Calculations on an As dangling bond (backed by one As, one Ga and one In) near the interface of Al2O3 on As-terminated In0.5Ga0.5As(001) (1.4 Å into the In0.5Ga0.5As from interface 2, the lower As-terminated (001) face of In0.5Ga0.5As against Al2O3, total charge 0, reaction: As-H + H2O → As-OH + H2) with r2SCAN meta-GGA (remark: one path at one site in one model; an end point may not be fully relaxed; may include a change elsewhere in the stack; more than one step, with one saddle converged; the path dips below its start; only H's modes are counted, with one too many at the saddle; not checked against measurements) yield a zero-point correction to the forward barrier (with hydrogen) of -0.137 eV, a zero-point correction to the forward barrier (with deuterium) of -0.097 eV, a zero-point correction to the reverse barrier (with hydrogen) of -0.005 eV, a zero-point correction to the reverse barrier (with deuterium) of -0.004 eV, a zero-point correction to the reaction energy (with hydrogen) of -0.132 eV and a zero-point correction to the reaction energy (with deuterium) of -0.093 eV.

With r2SCAN meta-GGA, we obtain for a Si dangling bond (backed by two Si and one Ge, a centre of the Pb family) near the interface of SiO2 on biaxially strained Si0.75Ge0.25(001) (in-plane lattice constant of Si) (0.9 Å into the Si0.75Ge0.25 from interface 1, total charge 0, reaction: Si-H + NH3 → Si-NH2 + H2) (remark: one path at one site in one model; only H's modes are counted, with one too many at the saddle; not checked against measurements) a zero-point correction to the forward barrier (with hydrogen) of -0.089 eV, a zero-point correction to the forward barrier (with deuterium) of -0.063 eV, a zero-point correction to the reverse barrier (with hydrogen) of 0.071 eV, a zero-point correction to the reverse barrier (with deuterium) of 0.050 eV, a zero-point correction to the reaction energy (with hydrogen) of -0.160 eV and a zero-point correction to the reaction energy (with deuterium) of -0.113 eV.

With r2SCAN meta-GGA, we obtain for a Ge dangling bond (backed by two Si and one Ge) near the interface of SiO2 on relaxed Si0.5Ge0.5(001) (0.9 Å into the Si0.5Ge0.5 from interface 1, total charge 0, reaction: Ge• + NH3 → Ge-NH2 + H) (remark: one path at one site in one model; the bonds that change differ from those named; the released atom ends up bonded, not free; only H's modes are counted; not checked against measurements) a zero-point correction to the forward barrier (with hydrogen) of -0.236 eV, a zero-point correction to the forward barrier (with deuterium) of -0.167 eV, a zero-point correction to the reverse barrier (with hydrogen) of -0.087 eV, a zero-point correction to the reverse barrier (with deuterium) of -0.062 eV, a zero-point correction to the reaction energy (with hydrogen) of -0.149 eV and a zero-point correction to the reaction energy (with deuterium) of -0.105 eV.

With r2SCAN meta-GGA, we obtain for a C dangling bond back-bonded to three Si atoms near the interface of SiO2 on the polar faces of 4H-SiC (model 3) (0.8 Å into the 4H-SiC from interface 2, the C face, (000-1), of 4H-SiC against SiO2, total charge +1, reaction: C-H + H in a bond of the channel → bare C + H2) (remark: one path at one site in one model; the bonds that change differ from those named; more than one step, with one saddle converged; a lower spin state wasn't relaxed; only H's modes are counted; the same calculation in HSE06 missed its lab check) a zero-point correction to the forward barrier (with hydrogen) of -0.242 eV, a zero-point correction to the forward barrier (with deuterium) of -0.172 eV, a zero-point correction to the reverse barrier (with hydrogen) of -0.061 eV, a zero-point correction to the reverse barrier (with deuterium) of -0.043 eV, a zero-point correction to the reaction energy (with hydrogen) of -0.182 eV and a zero-point correction to the reaction energy (with deuterium) of -0.129 eV.

Calculations on V_O near the a-Al2O3/1L-WSe2 interface (2.1 Å into the amorphous Al2O3 from interface 1, total charge +1, reaction: H in the O vacancy → the vacancy + H on a nearby anion) with r2SCAN+rVV10 (remark: one path at one site in one model; may include a change elsewhere in the stack; an end point may not be fully relaxed; the end is hardly a minimum; the path dips below its start; the reactants have a lower arrangement; only H's modes are counted, with one too many at the saddle; not checked against measurements) yield a zero-point correction to the forward barrier (with hydrogen) of 0.053 eV, a zero-point correction to the forward barrier (with deuterium) of 0.037 eV, a zero-point correction to the reverse barrier (with hydrogen) of -0.052 eV, a zero-point correction to the reverse barrier (with deuterium) of -0.037 eV, a zero-point correction to the reaction energy (with hydrogen) of 0.105 eV and a zero-point correction to the reaction energy (with deuterium) of 0.074 eV.

Calculations on dangling bond on a germanium atom with two Ge and one O nearest neighbors, in the vicinity of the HfO2/Ge(001) interface (0.4 Å into the Ge from interface 2, the lower (001) face of Ge against HfO2, total charge -1, reaction: Ge-H + H in a bond of the channel → bare Ge + H2) with r2SCAN meta-GGA (remark: one path at one site in one model; the bonds that change differ from those named; may include a change elsewhere in the stack; an end point may not be fully relaxed; the path dips below its start; the reactants have a lower arrangement; the products have a lower arrangement; only H's modes are counted; not checked against measurements) yield a zero-point correction to the forward barrier (with hydrogen) of -0.104 eV, a zero-point correction to the forward barrier (with deuterium) of -0.073 eV, a zero-point correction to the reverse barrier (with hydrogen) of -0.101 eV, a zero-point correction to the reverse barrier (with deuterium) of -0.071 eV, a zero-point correction to the reaction energy (with hydrogen) of -0.003 eV and a zero-point correction to the reaction energy (with deuterium) of -0.002 eV.

Calculations on dangling bond on a silicon atom with two Si and one O nearest neighbors, in the vicinity of the HfO2/Si(001) interface (0.4 Å into the Si from interface 1, the upper (001) face of Si against HfO2, total charge 0, reaction: Si-H → H in one of that atom's back bonds) with r2SCAN meta-GGA (remark: one path at one site in one model; only H's modes are counted; the same calculation in HSE06 missed its lab check) yield a zero-point correction to the forward barrier (with hydrogen) of -0.063 eV, a zero-point correction to the forward barrier (with deuterium) of -0.045 eV, a zero-point correction to the reverse barrier (with hydrogen) of -0.030 eV, a zero-point correction to the reverse barrier (with deuterium) of -0.021 eV, a zero-point correction to the reaction energy (with hydrogen) of -0.033 eV and a zero-point correction to the reaction energy (with deuterium) of -0.023 eV.

With r2SCAN meta-GGA, we obtain for a regular (non-defect) O atom near the Si4O5N2-on-Si(001) interface (0.2 Å into the Si from interface 1, total charge +1, reaction: H in a bond of the channel → H on the interface's O) (remark: one path at one site in one model; an end point may not be fully relaxed; more than one step, with one saddle converged; the reactants have a lower arrangement; only H's modes are counted; not checked against measurements) a zero-point correction to the forward barrier (with hydrogen) of -0.115 eV, a zero-point correction to the forward barrier (with deuterium) of -0.081 eV, a zero-point correction to the reverse barrier (with hydrogen) of -0.159 eV, a zero-point correction to the reverse barrier (with deuterium) of -0.112 eV, a zero-point correction to the reaction energy (with hydrogen) of 0.044 eV and a zero-point correction to the reaction energy (with deuterium) of 0.031 eV.